| Formula | Space group | System | Method | Result |
|---|---|---|---|---|
| quartz (silicon dioxide) | P3221 | Mg-B pair (Mg_Si–B_Si), charge 0, spin 1/2, about C1 symmetry | DD-PBE0 on HSE06 geometries | total boron spin population 0.00 electrons; total magnesium spin population 0.00 electrons; total oxygen spin population 1.00 electrons; total silicon spin population 0.00 electrons |
| silicon (Si) | - | Mn-B pair (Mn_i–B_Si), charge +1, spin 5/2, about C3v symmetry | r2SCAN on HSE06 geometries | total boron spin population 0.07 electrons; total manganese spin population 3.82 electrons; total silicon spin population 1.10 electrons |